Simulation summary

According to DFT-PBE, an isolated sheet of MoSe$_2$ (+2% in-plane uniaxial strain perpendicular to the shortest lattice vector, other dimensions fixed) has an electron affinity of 4.04 eV.
According to DFT-PBE, an isolated sheet of HfSe$_2$ (in-plane ε$_{xx}$ = ε$_{yy}$ = +4%) has an electron affinity of 4.76 eV.
At the revPBE level, an isolated sheet of SnSSe shows an electron affinity of 5.26 eV.
At the PBEsol+D3(BJ) level, an isolated sheet of GaInSSe (+2.4% in-plane uniaxial strain perpendicular to the shortest lattice vector) (remark: doubtful) shows an electron affinity of 4.78 eV.
According to HSE06+D3(BJ), a sheet of Sn2Pb2P2IBr (remark: doubtful) has an electron affinity of 4.12 eV.
According to HSEsol, an isolated sheet of Hf$_2$Te$_3$Se (remark: doubtful: the step to a band edge, which was taken from another method's bands, may not hold here) has an electron affinity of 4.81 eV.
At the DFT-PBE level, an isolated sheet of MgP$_2$TiS$_6$ (remark: not the ground state) shows an electron affinity of 4.39 eV.
At the DFT (LDA) level, an isolated sheet of WSSe (remark: doubtful) shows an electron affinity of 3.49 eV.
According to DFT (LDA), an isolated sheet of Mo$_2$SeS$_3$ (in-plane ε$_{xx}$ = ε$_{yy}$ = -0.8%) (remark: doubtful) has an electron affinity of 3.97 eV.
At the DFT-PBEsol level, an isolated sheet of MoS$_2$ (in-plane ε$_{xx}$ = ε$_{yy}$ = +1.5%) shows an electron affinity of 4.43 eV.
At the DFT-PBE level, a sheet of W2MoSe6 shows an electron affinity of 3.53 eV.
At the DFT-PBE level, a sheet of Cd2SSe (remark: doubtful) shows an electron affinity of 4.69 eV.
According to DFT-r2SCAN, an isolated sheet of CdF$_2$ (+3.2% uniaxial strain along the shortest lattice vector) has an electron affinity of 4.53 eV.
According to r2SCAN+D3(BJ), a sheet of Zn2PBr (+1.5% uniaxial strain along a shortest lattice vector) (remark: doubtful) has an electron affinity of 3.70 eV.
According to HSEsol, an isolated sheet of KI (keeping the TlI lattice) has an electron affinity of 1.46 eV.
At the DFT-PBEsol level, a sheet of P2Se3 (+2% uniaxial strain in its plane, at right angles to a shortest lattice vector) shows an electron affinity of 3.69 eV.
According to PBE+D3(BJ), an isolated sheet of BeSiCSe (keeping the BeSiCTe lattice) (remark: doubtful) has an electron affinity of 4.04 eV.
At the DFT-PBE level, an isolated sheet of BiSbSe$_2$Te shows an electron affinity of 4.82 eV.
According to DFT-PBE, a sheet of GaP (on the lattice of GaAs) has an electron affinity of 5.27 eV.
According to DFT-PBE, an isolated sheet of Bi$_3$SbTe$_6$ has an electron affinity of 4.46 eV.
According to WC, an isolated sheet of ScAsSe$_2$Te (remark: doubtful) has an electron affinity of 5.07 eV.
According to PBE+D3(BJ), an isolated sheet of SbI$_3$ has an electron affinity of 3.80 eV.
At the DFT-PBE level, a sheet of InTe shows an electron affinity of 4.02 eV.
At the DFT-PBE level, an isolated sheet of SnTiTeSSe$_2$ (in-plane ε$_{xx}$ = ε$_{yy}$ = +2%) shows an electron affinity of 5.52 eV.
At the DFT-PBEsol level, an isolated sheet of Sb$_3$GaSe$_2$Te$_4$ shows an electron affinity of 4.39 eV.
According to revPBE, an isolated sheet of GeSnSe$_4$ (keeping the ZrSnSe$_4$ lattice) has an electron affinity of 5.52 eV.
At the DFT-PBE level, an isolated sheet of BiSnSbTe$_4$ (+1% in-plane uniaxial strain perpendicular to the shortest lattice vector) shows an electron affinity of 4.41 eV.
According to HSE06@PBE, a sheet of BiSbTe3 (remark: doubtful) has an electron affinity of 4.11 eV.
At the DFT-r2SCAN level, an isolated sheet of ZrS$_2$ (in-plane ε$_{xx}$ = ε$_{yy}$ = +1.5%) shows an electron affinity of 5.15 eV.
At the DFT-r2SCAN level, a sheet of Sn3Se4S2 shows an electron affinity of 5.16 eV.
At the DFT-PBE level, a sheet of ZrSn3S7Se shows an electron affinity of 5.88 eV.
At the DFT-r2SCAN level, an isolated sheet of GeSb$_2$Se$_2$Te$_2$ (in-plane ε$_{xx}$ = ε$_{yy}$ = +1.2%) (remark: doubtful: the k-points may have missed a band edge, or a crossing of bands) shows an electron affinity of 3.97 eV.